First-principles data

Fe-Pt-Ni compound Fe<sub>2</sub>Pt<sub>3</sub>Ni<sub>2</sub> (space group C2/m) / HSE06 hybrid DFT / net magnetic moment: 1.45 μB/atom